- Nb4TiC3 (space group P63/mmc): DFT (r2SCAN) ΔH_f -0.57 eV per atom
- Hg3SiS2F6 (space group P-3m1): MS0 (remark: doubtful: it includes the strain energy of another functional's geometry) ΔH_f -1.77 eV per atom
- MoRh6Ga (space group P4/mmm): hybrid DFT (HSE06) ΔH_f -0.44 eV per atom
- TiPt2Al (space group P4/mmm): LAK (remark: doubtful: it includes the strain energy of another functional's geometry) ΔH_f -0.99 eV per atom
- Cd5ZnSe5Te (space group P3): PET-OMat-S (machine-learned potential) ΔH_f -0.60 eV per atom
- Fe6InSb (space group P4/mmm): DFT (r2SCAN) ΔH_f 0.11 eV per atom
- Co3NiAl4 (space group Im-3m): DFT (PBEsol) ΔH_f -0.63 eV per atom
- Tl2WBr6 (space group Fm-3m): vdW-DF3-opt1 ΔH_f -0.86 eV per atom